Computed values

Crystal  Space group  Functional  N(E_F) [per eV per atom]
InSrRb2Sb2  Ibam  r²SCAN+rVV10  0.28
IrMnSrP2  I-4m2  DFT-r2SCAN  0.28
In4Ag3Ba  P4/mmm  DFT-r2SCAN  0.44
Cu2Pd4La  I4/mmm  DFT-r2SCAN  0.38
MgSc2La5  I4mm  DFT-r2SCAN  0.93
ZnCuNi  Imm2  DFT-r2SCAN  0.38
Pd4CaGe2  P4_2/mnm  DFT-r2SCAN  0.53
divanadium carbide  Pnma  DFT-r2SCAN  0.27